DFT results

[r²SCAN+rVV10//rev-vdW-DF2] TaI5* + AlCl2* → TaI4* + AlCl2I* on Al3Ta(110) (Al termination) (remark: this method puts whole depositions too far uphill): reaction energy (each species adsorbed separately) = -1.62 eV
[RPBE] MgNi2Sn (Fm-3m) (remark: not checked against measurements): Fermi surface area summed over both spins = 35.9 Å⁻², mean Fermi velocity = 6.61 ×10⁵ m/s, density of states at the Fermi level = 0.527 states/(eV atom)
[RPBE//r²SCAN+rVV10] fluorinated α-Al2O3(0001) with 15.3 F/nm², ligand transfer F* + AlCl(CH3)2 → Cl* + AlF(CH3)2, which hands Cl to a top Al atom (originally bonded to 3 O and 3 F; already with 2 Cl in place of as many F), lateral cell area of 1.37 nm² (remark: not checked against measurements): adsorption energy before reaction (negative if bound) = 0.25 eV
[rev-vdW-DF2//r²SCAN+rVV10] CF4 adsorbed on bare rutile SnO2(110), coverage 0.78 per nm², intact (remark: not checked against measurements; depends on the slab's thickness): adsorption energy (negative if bound) = -0.28 eV